First-principles data

Task: estimate the EAM (force field) result for AgMo₃ (space group Pm3̄m) (remark: without LO-TO splitting).
Answer: highest phonon wavenumber at q = 0 (without LO–TO splitting) 204 1/cm